the NC4H8⁻ + BCl2 fragmentation channel in DEA to gaseous BCl2(NC4H8) (ligand: pyrrolidino) was studied in r²SCAN-D4//ωB97X-D3(BJ) (remark: not checked against measurements), where its Eth (thermochemical, 0 K) equals 4.54 eV.

Within r²SCAN + one-dimensional multiphonon theory with HSE06 coupling, a manganese-on-boron substitution in c-boron nitride (total magnetic moment 3 μB for q = +1 and 4 μB for q = 0, metastable configuration at q = +1) (remark: a lower electronic state was found; from an extrapolated curve; such values missed their lab check badly, and real capture can be far faster) is found to have a direct multiphonon hole capture cross-section at 300 K, charge state 0 of 2.1e-17 cm².

Within HSE06 on r²SCAN geometries, a Ga atom (neighbours O at 1.81, 1.84 and 1.92 Å; H at 1.63 Å; nearest metal Zn at 2.95 Å; 1.63 Å from the defect) at an O vacancy with one H 4.1 Å away (charge +1; as H on metal; the missing O was bonded to 2 Ga and 1 Zn; the metals nearest to the vacant site are Zn at 2.0 Å, Ga at 2.5 Å, Ga at 3.3 Å, In at 3.6 Å and In at 3.7 Å) in low-density a-InGaZnO4 model with ρ = 4.75 g·cm⁻³ (remark: such values missed their lab check; a learned potential made the glass; includes a lasting rearrangement of the glass) is found to have a ⁷¹Ga C_Q of -20.4 MHz and an EFG asymmetry parameter η of 0.80.

Within rev-vdW-DF2, the surface reaction of adsorbed Al(CH3)2ClI with adsorbed Cu, giving adsorbed Al(CH3)ClI and Cu(CH3), on the mixed Al/Cu-terminated (001) face of η2-CuAl with axes ordered b < c < a is found to have a TS Al···C distance (bond cleavage) of 2.40 Å, a transition-state C–Cu distance for the bond being formed of 2.00 Å, a transition-state imaginary-mode wavenumber with immobile slab atoms, sign dropped of 201 cm-1, a q_Bader(ads) at the TS of -1.08 e and a ZPE(TS) − ZPE(reactant state) of -0.03 eV.

A pair made of a substitutional tin atom and a substitutional beryllium atom in diamond (carbon) (+1 charge state, S = 1/2, symmetry close to Cs) was studied in HSE06 hybrid DFT, where its N↑ − N↓ summed over all Be atoms equals 0.02 electrons, its N↑ − N↓ summed over all C atoms equals 0.96 electrons and its N↑ − N↓ summed over all Sn atoms equals 0.02 electrons.

Within harmonic transition-state theory on rev-vdW-DF2, the reaction Zr(CH3O)(MeCp)2(CH3)* → Zr(cyclo[C(CH2)CHCHCHCH])(CH3O)(MeCp)(CH3)* + H* on Al-terminated D023-ZrAl3(110) (remark: this method missed its lab check on barriers) is found to have a base-10 logarithm of the forward reaction rate constant in s⁻¹ at 200 °C of -2.4, a base-10 logarithm of the forward reaction rate constant in s⁻¹ at 300 °C of 0.2, a base-10 logarithm of the forward reaction rate constant in s⁻¹ at 400 °C of 2.1, a 300 °C reverse rate constant per site at unit coverages, log10(k/s⁻¹) of -0.4 and a log₁₀ of the surface reaction probability per collision from the gas phase at 300 °C of -9.0.

vanadium disilicide in P6222 (C40 structure, uniaxial tension along [10-10], all other stress components relaxed) was studied in r2SCAN meta-GGA, where its transverse strain ε⊥ orthogonal to [-12-10] and the load under an applied tensile strain of 1% equals -0.2 %, its transverse strain ε⊥ orthogonal to [-12-10] and the load under an applied tensile strain of 2.5% equals -0.4 %, its transverse strain ε⊥ orthogonal to [-12-10] and the load under an applied tensile strain of 5% equals -0.7 %, its transverse strain ε⊥ orthogonal to [-12-10] and the load under an applied tensile strain of 7.5% equals -1.1 %, its transverse strain ε⊥ orthogonal to [-12-10] and the load under an applied tensile strain of 10% equals -1.4 % and its transverse strain ε⊥ orthogonal to [-12-10] and the load under an applied tensile strain of 12.5% equals -1.8 %.

the first intermediate of Si-Si bond rupture in the silicon model cluster SiH2(SiH3)-SiH3 by OH⁻ in water (6 further explicit waters, etchant at 1 mol/L, associative path; at this point: adduct) was studied in B3LYP-D4/C-PCM, where its interatomic distance r(Si-Si) for the bond to the departing group equals 2.527 Å, its interatomic distance between Si and O in the new bond equals 1.864 Å and its ∠(new bond, bond to LG) equals 174 deg.

An unsupported 3.1-nm-thick nanosheet with (110) faces, made of AlSc in Pm-3m (decomposed using atomic-sphere projections, conduction along [001] at 300 K, film of 13 atomic planes) was studied in r2SCAN meta-GGA, where its fraction of the ballistic conductance carried by layer 7 from the top (Al/Sc) equals 7.3 %.

A gold-on-zirconium substitution in monoclinic zirconia in P21/c (charge 0, spin 1/2, about C1 symmetry, nucleus: Zr with 7 O at 2.05 to 2.29 Å, 2.12 Å from the atom with the most spin) was studied in HSE06 hybrid DFT (remark: this charge is never the stable one; the isotropic part lacks core polarization), where its b(⁹¹Zr) (axial hf coupling, A∥ = a + 2b) equals 0.68 MHz.

Within HISS, interstitial O near the interface of SiO2 on Si0.75Ge0.25(001) strained to Si (0.8 Å into the Si0.75Ge0.25 from interface 2, bonded to 2 Si at charge 0, bonded to 2 Si at charge -2) (remark: one site in one model; shallow levels aren't counted) is found to have a thermodynamically stable charge state for all Fermi levels in the Si0.75Ge0.25 gap of 0.00 e.

Within r²SCAN+rVV10 on rev-vdW-DF2 geometries, an ordered monolayer of the carboxylic acid C8H8O2 (R-COOH → RCOO* + H*, R = benzyl, H* on a surface anion) on bare monoclinic HfO2(-111) (4.58 molecules per nm², 2 per cell) (remark: not checked against measurements) is found to have a grafting energy per molecule from the vapour onto the ungrafted surface (favourable when negative) of -2.57 eV.

the dissociation of adsorbed HCOOH to adsorbed HCO and OH on the Mo(110) surface with CO preadsorbed at a coverage of 10.7 nm⁻² (slab cell with a surface area of 1.12 nm²) was studied in rev-vdW-DF2 (remark: not checked against measurements), where its energy change of the surface reaction, each species adsorbed on its own equals -0.99 eV.

Ga on Si's site next to Sc on Si's site in 4H-SiC in P63mc (in its lowest form at each charge) was studied in DD-r²SCAN (remark: the pair may not be bound; not checked against measurements), where its relaxation volume ΔV_rel of the -2 charge state, Fermi energy at the valence band edge equals 14.7 Å^3, its trace of the relaxation volume tensor for q = -2, EF at the CBM equals 13.7 Å^3, its gradient of formation energy against tensile biaxial strain, (001) plane, charge -2, p-type limit (EF at VBM) equals -386 meV/%, its strain derivative of the defect formation energy for uniaxial stress along [100] (tensile strain positive), charge state -2, EF at the VBM, minimum over defect orientations equals -157 meV/% and its formation energy change per unit tensile strain under [100] uniaxial stress, highest value over orientations, q = -2, EF at the valence band maximum equals -153 meV/%.

Within r²SCAN+rVV10, Ba-doped m-HfO2 (P21/c), 6.25 cat% Ba, with 3.12% compensating O vacancies (-2% biaxial strain relative to the polar phase's (111) plane, lowest-energy orientation for this phase, one Hf30Ba2O62 SQS cell) (remark: the monoclinic phase is strongly distorted) is found to have an effective coordination number of barium of 6.5, a d_mean(Ba), bond length of 2.591 Å, an effective coordination number of hafnium of 6.3, a d_mean(Hf), bond length of 2.105 Å, an effective coordination number of oxygen of 3.1 and a d_mean(O), bond length of 2.110 Å.

A C atom (bonded to H and 2 C; one of 3 alike) of intact adsorbed In(acac)3 on hydroxyl-covered (0001) face of alpha-Al2O3 bearing 15.3 bridged OH groups per square nanometre (surface concentration Γ = 0.73 nm⁻²) was studied in HSE06 ΔSCF on r²SCAN+rVV10 geometries (remark: its lab check passed, but had no case like this), where its EB(C 1s) (adsorbate-free surface E_vac = 0, calibrated to one experimental line) equals 288.64 eV.